1. adsorbate-free rutile-type TiO$_2$(110), ordered monolayer of the thiol C6HF5S (R-SH → RS* + H*, R = pentafluorophenyl, H* on a surface anion), coverage 3.49 molecules nm⁻², 2 per surface cell: r2SCAN+rVV10 on rev-vdW-DF2 geometries (remark: not checked against measurements; sensitive to the slab's thickness; not every molecule is bonded to the surface; protons moved, so the layer isn't quite the equation's product) reaction energy per molecule (from the uncoated surface and the gas, negative if favourable) -1.21 eV
2. clean aluminum (111) surface, ordered monolayer of the alkyne C20H38 (R-C≡CH → RCC* + ½ H2, R = octadecyl), coverage 4.84 molecules nm⁻², 1 per surface cell: r2SCAN+rVV10 on rev-vdW-DF2 geometries (remark: not checked against measurements; a thicker slab binds a little more weakly) reaction energy per molecule (from the uncoated surface and the gas, negative if favourable) -1.91 eV